At the r²SCAN level, TaMoIrRh (space group Pmmm) shows a bulk modulus K of 292 GPa.

At the PET-OMat-S (machine-learned potential) level, Zn2SiSe4 (space group Fd-3m) shows a bulk modulus K of 61 GPa.

At the MACE-MPA-0 (machine-learned potential) level, As3 Ga1 In3 Sb1 (space group #38) shows a bulk modulus K of 49 GPa.

At the r²SCAN level, Ca1 O6 Pb1 Te1 (space group #149) (using the SrPbTeO6 cell parameters) shows a bulk modulus K of 66 GPa.

According to PET-OMAD-S (machine-learned potential), Cd2 Pb1 Se4 Sn1 (space group #5) has a bulk modulus K of 57 GPa.

According to rev-vdW-DF2, Mg2TeCl2 (space group P-3m1) has a bulk modulus K of 28 GPa.

At the GGA-PBEsol level, BaIrRh2In4 (space group R-3m) shows a bulk modulus K of 77 GPa.

According to SevenNet-0 (machine-learned potential), Al5 Fe1 (space group #189) has a bulk modulus K of 111 GPa.

According to PET-OMat-S (machine-learned potential), Ag1 Ga1 Se4 Zn2 (space group #6) has a bulk modulus K of 50 GPa.

At the GGA-PBEsol level, Al1 Cd1 Zr2 (space group #123) shows a bulk modulus K of 102 GPa.

According to PET-OMat-S (machine-learned potential), Al2 Pd1 Pt1 Sc4 (space group #25) has a bulk modulus K of 86 GPa.

According to r²SCAN, Ag2 Cu3 (space group #166) has a bulk modulus K of 128 GPa.